First-principles data

Formula & Symmetry & Case & Theory & Remark & Conduction-band effective mass [mₑ] \\
\hline
hexagonal ordered In$_{0.5}$Ga$_{0.5}$S & P6$_3$mc & - & r²SCAN+rVV10 & - & 0.20 \\
monoclinic AlSc$_5$N$_6$ & Cm & - & r2SCAN meta-GGA & - & 0.46 \\
trigonal ordered ZnS$_{0.5}$Se$_{0.5}$ & P3m1 & +0.75% biaxial strain in the (0001) plane & PBEsol+D3 & - & 0.14 \\
orthorhombic Al$_4$GaInAs$_6$ & C222 & +2.4% biaxial strain in the (001) plane & DFT-LDA & - & 0.06 \\
trigonal Pt$_2$SnS$_6$ & P$\bar{3}$1m & -1% biaxial strain in the (0001) plane & DFT-LDA & doubtful & 0.73 \\
Bi$_2$S$_3$ & - & 2D slab, +2% biaxial strain in its plane & DFT-LDA & - & 0.14 \\
tetragonal Zn$_3$SiO$_5$ & P4/nmm & -0.5% biaxial strain in the (001) plane & GGA-PBE & - & 0.28 \\
hexagonal ordered W$_{0.75}$Mo$_{0.25}$Se$_2$ & P$\bar{6}$m2 & +3% uniaxial strain along [11-20] & DFT-LDA & doubtful & 0.59 \\